BaAu3Bi3 [P63/m], (0001) facet, 4.8 Å film by WC (remark: doubtful: it includes the strain energy of another functional's geometry) → surface energy 0.73 J/m²
Ir2Zn2Ga [P4/mbm], In_Zn, 1 in 12 by r2SCAN+SOC → density of states within about 0.4 eV of the Fermi level 0.304 states/eV per atom
V2TaMoS8 [P-6m2] by rVV10 → density of states within about 0.4 eV of the Fermi level 0.390 states/eV per atom, spin polarisation near the Fermi level -25.31 %, largest spin moment on one atom 0.825 μB
Ca2Ni3CuSi2 [P3m1], (11-20) surface, 7.9 Å film by DFT (r2SCAN) → work function 3.92 eV
Pd6AuIn5 [Immm], (001) facet, 13.6 Å film by DFT (PBEsol) → surface energy 0.99 J/m²
K2Pt [Fm-3m], Cs substituting for K, 1 in 16 by DFT (LDA) (remark: doubtful: it includes the strain energy of another functional's geometry) → substitution energy -0.19 eV
TaAs2 [C2/m], (010) facet, 8.4 Å film by hybrid DFT (HSE06) → calculated band gap 0.00 eV
ZrIrIn5 [P4/mmm], Zr_i⁰, 28-atom cell, from the pure elements by r2SCAN+SOC (remark: doubtful: it includes the strain energy of another functional's geometry) → formation energy 1.24 eV
Cu2ZnSnSSe3 [P1], Pb substituting for Sn, 1 in 4 by MS1 (remark: doubtful: it includes the strain energy of another functional's geometry) → substitution energy 0.59 eV
NbPd3Zn2 [P4/mmm], Mo_Nb, 1 in 4 by DFT (PBEsol) → density of states within about 0.4 eV of the Fermi level 0.420 states/eV per atom
Hf3Al2, film, in (100) orientation,, about 11 Å thick, with In for the outermost Al by DFT (PBEsol) → density of states within about 0.2 eV of the Fermi level 1.106 states/eV per atom
Zn3Mo2O9 [P21/m], Bi_Zn (site 2 of 3), 1 in 6 by hybrid DFT (HSE06) (remark: doubtful: differences from other cells or methods may come from unequal k-meshes, smearings or other settings) → largest spin moment on one atom 0.203 μB
WMo3S4Se4 [P-6m2], Se_Mo⁰ (next to 6 S), 36-atom cell by DD-PBE0 (remark: doubtful) → net spin moment of the cell 0.500 μB, largest spin moment on one atom 0.177 μB
In7GaSe4S4 [P3m1], Sb substituting for S (site 2 of 4), 1 in 12 by DFT (LDA) (remark: doubtful: it includes the strain energy of another functional's geometry) → substitution energy 2.28 eV
Pd12AuIn3 [P4/mmm], v_In⁰ (site 1 of 2), 32-atom cell, from the pure elements by BEEF-vdW (remark: doubtful: it includes the strain energy of another functional's geometry) → formation energy 2.67 eV
Ta5Nb3 [P4/mmm], (110) facet, 11.6 Å film by PET-OMAD-S (machine-learned potential) → surface energy 2.33 J/m²